When barium calcium nickel silicide (BaCaNi2Si2) in No. 99 is calculated with r2SCAN meta-GGA, the lattice constant a is 4.016 angstrom, the c is 8.675 angstrom, the density is 4.165 g/cc, the ⟨dNN⟩ is 2.585 angstrom and the average distance d_avg from Ba to the 8 nearest atoms is 3.408 angstrom.

When cesium lutetium gallium fluoride (CsLuGaF7) in No. 38 is calculated with DD-r2SCANH, the calculated min. direct gap is 10.27 eV.

We ran HSE06 hybrid DFT on cobalt manganese nickel boride (Co2MnNiB2) in No. 42 and found that its near-Fermi-level density of states (DOS, window half-width ≈ 0.4 eV) is 0.148 states/eV per atom, its DOS spin polarization near EF is 49.90 %, its highest spin moment of any atom is 3.631 μ_B and its formation energy referenced to the Fmmm phases of CoNiB and CoMnB is -142.7 meV atom⁻¹.

We ran DFT-LDA on cesium zinc scandium fluoride (CsZnScF6) in No. 149 and found that its calculated E_gap is 5.42 eV.